[r²SCAN+rVV10] (101)-oriented alpha-cristobalite SiO2 with a silanol number of 4.9 OH/nm2 (all single silanols), reaction O-W(NtBu)2(NMe2)* + H2O2 → O-W(NtBu)2(OOH)* + HNMe2 (co-reactant's ligand exchange; following O-H* + W(NtBu)2(NMe2)2 → O-W(NtBu)2(NMe2)* + HNMe2; the grafted W is bonded to one O of the surface), 1.63 nm² supercell (remark: not checked against measurements): adsorption energy before reaction (negative if bound) = -0.80 eV, reaction energy (from the separated reactants to the separated products) = -0.09 eV, reaction energy (from the separated reactants to the separated products, at the best site found) = -0.26 eV, reaction energy (from the separated reactants to the adsorbed products, before desorption) = -1.10 eV, desorption energy of the gaseous product = 1.01 eV
[rev-vdW-DF2//r²SCAN+rVV10] Ge(100)-(2×1):Cl with one Cl per dimer atom, etch step (*Ge)2(*GeCl)GeCl + H2O(g) → (*Ge)2GeCl(OH) + *GeHCl (H2O breaking the Ge-Ge dimer bond), 1.28 nm² surface cell (remark: not checked against measurements): adsorption energy before reaction (negative if bound) = -0.53 eV
[rev-vdW-DF2//r²SCAN+rVV10] Si(100)-(2×1):H with one H per dimer atom, etch step (*Si)2(*SiH)SiH + I(g) → (*Si)2(*SiH)Si• + HI(g) (I• taking H), 1.18 nm² surface cell (remark: not checked against measurements; the gas has taken charge in one state, which semilocal DFT tends to put too low; without the halogen atom's spin-orbit coupling): adsorption energy before reaction (negative if bound) = -0.81 eV
[HSE06-D3(BJ)//r²SCAN+rVV10 with a ωB97M-V cluster correction] β-Si3N4(10-10) (NH2: 4.5 nm⁻², NH: 4.5 nm⁻²), etch step (*N)Si(OH)3 + H2O(g) → *NH + Si(OH)4(g) (H2O breaking the last Si-N back bond; once the site has reacted with 2 H2O; the site also has a dative bond to *NH2), 1.32 nm² surface cell (remark: not checked against measurements): adsorption energy before reaction (negative if bound) = -0.69 eV, reaction energy (from the separated reactants to the separated products) = -0.12 eV, reaction energy (from the separated reactants to the adsorbed products, before desorption) = -1.54 eV, desorption energy of the gaseous product = 1.42 eV